Computed values

- Cu2ZnSnS4 (space group I-4), -3.6% uniaxial strain along [110], other dimensions held: MACE-MPA-0+D3(BJ) (machine-learned potential) E<sub>strained</sub> − E<sub>unstrained</sub> 9.761 meV per atom, stress along the uniaxial loading direction (positive for tension) -4.516 GPa
- Ti3C2Si (space group P63/mmc), +1.5% shear strain between [11-20] and [0001]: CHGNet 0.3.0 (machine-learned potential) E<sub>strained</sub> − E<sub>unstrained</sub> 0.629 meV per atom, stress in shear 1.083 GPa